ωB97M-V/SMD//B3LYP-D4 with 12 explicit outer waters predicts that [Zn(H2O)6]²⁺ + C2H6O2 = [Zn(C2H6O2)(H2O)4]²⁺ + 2 H2O (aqueous) (ligand, in any protonation state: ethylene glycol) (remark: this method missed its lab check; the method's mean absolute error on like measurements is 1.8 log units) has a base-10 logarithm of the binding constant K at 25 °C of 1.2 and a Δ_rG⦵(25 °C) of -7.0 kJ mol⁻¹. r2SCAN+rVV10 predicts that a surface Ru atom (bonded to H and 9 Ru, and to C of the adsorbate; level with the adsorbate-free surface's top heavy atom) beside intact adsorbed Ru(EtCp)2 on adsorbate-free Ru(0001) (surface concentration Γ = 0.99 nm⁻²) (remark: at best metastable, as a reacted form is lower) has a r(Ru-H) of 1.97 Å, a length of the shortest ruthenium–ruthenium bond of 2.58 Å, a maximum Ru–Ru bond length of 2.74 Å and a distance from surface Ru to the bonded C atom of the adsorbate of 2.37 Å. optB88-vdW//r2SCAN+rVV10 gives H2 adsorbed on Cu2O(100) with 5.6 bridging OH per nm² (a model of copper's native oxide), carrying the product of O-H* + Ru(PhEt)(Et-chd) → O-Ru(PhEt)(Et-chd·H)* (surface cell area 1.43 nm²) (remark: not checked against measurements) a molecular adsorption energy, E(surface + molecule) − E(surface) − E(molecule) of -0.13 eV. rev-vdW-DF2 predicts that an ordered monolayer of the alkyne C10H18 (Si-H* + R-C≡CH → Si-CH=CHR*, R = octyl) on (100)-oriented silicon (2x1 reconstruction, each dimer atom passivated by one hydrogen atom) (packing density 3.38 molecules/nm², 2 per supercell) (remark: this kind of calculation missed its lab check; such changes were mostly too negative) has a work function change upon coating (vacuum level shift, no band bending) of -0.91 eV. PBEsol on r2SCAN+rVV10 geometries gives rutile TiO2 with 2 Ti replaced by Zn and 4 by Ta in a supercell of 12 formula units (lowest arrangement found, stress-free, space group Cmm2, the ideal rutile cell's axes a ≤ b) (remark: this method missed its lab check) an optical dielectric constant along the a axis of 6.34, an optical dielectric constant along the b axis of 6.34 and an ε_∞ along c of 6.68. HSE06+rVV10 on r2SCAN+rVV10 geometries predicts that a single W atom on unsupported monolayer hexagonal BN with one B vacancy at 4% equibiaxial tensile strain (remark: not checked against measurements; assumes that the spin changes freely; leaving the opening costs more) has an E_b for penetration through the sheet, from the landing site of 0.67 eV. rev-vdW-DF2 predicts that *CHNH → *CNH + *H on C54-TiSi2(111) (Si-terminated) (remark: not checked against measurements; the surface itself rearranges) has a reaction energy relative to isolated adsorbed species, without coadsorbate interactions of 0.82 eV. RPBE gives interstitial O at the metastable form of the coincidence interface of Si-terminated NiSi2(111) with N-terminated TiN(111) (0.88 nm² of interface per solute atom, surface cell ratio 7:12, relative rotation 10.9°, residual TiN strain -2.8% / -2.8%) (remark: not checked against measurements; an idealized interface, with no sites tried inside the TiN; the clean interface may be only metastable) an E_seg at the most stable site, relative to a bulk NiSi2 interstitial site (negative = bound) of -1.39 eV.